Sr2FeBiO6 [Fm-3m] | AM05 (remark: not the ground state) | largest local magnetic moment (spin contribution) 2.246 μ_B